Calculated properties

crystal & symmetry & method & result \\
\hline
tetragonal rubidium scandium selenide (RbScSe4) & P4/nbm, no. 125 & r²SCAN+rVV10 & electron mass (in the ab plane) 0.46 m_e; electron mass (along c) 5.5 m_e \\
orthorhombic barium lanthanum indium selenide (BaLa2In2Se7) & Pbam, no. 55 & r²SCAN+rVV10 & electron mass (along c) 0.16 m_e; electron mass (along b) 0.22 m_e; electron mass (along a) 0.24 m_e \\
triclinic C9H14N2O2S & P-1, no. 2 & r²SCAN+rVV10 & electron mass (at 6° from [1−10]) 2.4 m_e; electron mass (at 5° from [110]) 3.7 m_e; electron mass (at 5° from the normal to the ab plane) 9.4 m_e \\
rhombohedral Zr6CBr12 & R-3, no. 148 & r²SCAN+rVV10 & electron mass (in the ab plane) 2.1 m_e; electron mass (along c) 3.3 m_e \\